Q: What does EAM (force field) give for Mo3Al (010) (Immm) (8.8 Å thick film)?
A: The specific surface energy is 1.67 J m⁻².

Task: estimate the LDA result for HfO2 (100) (Pca21) (5.3 Å thick film) (remark: doubtful: it includes the strain energy of another functional's geometry).
Answer: specific surface energy 1.76 J m⁻²

Task: estimate the LDA result for zinc blende ZnO (110) (8.0 Å thick film) (remark: doubtful: it includes the strain energy of another functional's geometry).
Answer: specific surface energy 1.18 J m⁻²

Q: What does PBE give for Fe2Ni (10-10) (P-3m1) (3.5 Å thick film)?
A: The specific surface energy is 2.22 J m⁻².

Task: estimate the LDA result for ordered NiSb0.5As0.5 (11-20) (P-6m2) (5.6 Å thick film) (remark: doubtful: it includes the strain energy of another functional's geometry).
Answer: specific surface energy 1.34 J m⁻²

Task: estimate the PBE result for the (100) surface of LiLaVO4 (P4/nmm) (5.7 Å film).
Answer: specific surface energy 0.80 J m⁻²

Task: estimate the PBE result for the (11-20) surface of Ga3AlP3As (R3m) (5.8 Å film) (remark: doubtful: it includes the strain energy of another functional's geometry).
Answer: specific surface energy 0.78 J m⁻²

Task: estimate the WC result for InAlNSb (11-20) (P3m1) (3.9 Å thick film).
Answer: specific surface energy 0.31 J m⁻²